Simulation summary

[DFT (PBE)] CuPt-ordered GaP0.5As0.5 in R3m, no. 160, (11-20) surface, 5.9-Å-thick slab: CBM depth below vacuum = 4.78 eV
[r2SCAN meta-GGA] alpha-lithium aluminium oxide in R-3m, no. 166, (11-20) surface, 14.0-Å-thick slab: CBM depth below vacuum = 1.78 eV
[HSE06@PBE] Ga5AlAs6 in Cm, no. 8, (010) surface, 6.1-Å-thick slab: CBM depth below vacuum = 4.55 eV
[PBE+D3(BJ)] Sn3S2Se4 in Cm, sheet, 1 layer (remark: doubtful): CBM depth below vacuum = 5.11 eV